Formula  Case  Theory  Remark  Result
H-terminated Si(111) (one H per surface Si atom)  ordered monolayer of the alkene C13H26 (Si-H* + R-CH=CH2 → Si-CH2CH2R*, R = undecyl), surface density 3.13 molecules per nm², 2 in each cell  rev-vdW-DF2  not checked against measurements  energy change per molecule on reaction of the gas with the uncoated surface (negative if energy is released) -2.22 eV; reaction energy per unit area relative to the uncoated surface and gas-phase molecules (negative = favorable) -6.9 eV/nm²
amorphous SiN:H containing 20 at.% hydrogen (modeled as Si44N62H26)  one Xe atom, at the bottleneck of one cell, in a ring of 9 Si and 9 N atoms, centered 1.68 Å from the nearest atom of the unperturbed glass, shortest contact Xe–H 2.42 Å  PBE0-D3(BJ) on r²SCAN+rVV10 geometries  not checked against measurements; the glass is a bond-switching model  activation energy for permeation, from the gas phase to the top of the easiest path through the glass 2.77 eV; migration energy Em (deepest site to the peak of the lowest-barrier path across the glass) 3.35 eV
α-cristobalite SiO2(101) surface with 4.9 single silanol groups per nm²  C atom (in C3H9OSi; bonded to 3 H and O) of the adsorbed product of the step O-SiMe3* + H2O2 → O-SiMe2(OMe)* + H2O (earlier: SiMe3(NMe2) binds at O-H and loses NMe2 as HNMe2), surface coverage 0.61 nm⁻²  PBEsol ΔSCF on r²SCAN+rVV10 geometries  its lab check passed, but had no case like this; the product may have lower forms  binding energy Eb of the carbon 1s level with respect to the vacuum level of the surface without adsorbates (calibrated to one measured line) 292.13 eV
thermal ALD of rhodium films on Rh(111) from the β-diketonate precursor Rh(acac)(CO)2 with Zn(C2H5)2 as the second reactant  doses: 10 Pa for 2 s then 100 Pa for 10 s, with 5 s purges, acac: acetylacetonate  a mean-field microkinetic model on rev-vdW-DF2 (worse than guessing on published processes)  this model missed its lab check; the model has no sink for the precursor's carbon, so any that stays limits growth; saturation is unsure, as dense layers rebuild the surface; unlimited, CVD-like growth from an endless supply of gas, with solid C favoured  net number of Rh atoms deposited per unit area per cycle at 300 °C 1.9 atoms/nm²; net number of Rh atoms deposited per unit area per cycle at 400 °C 47 atoms/nm²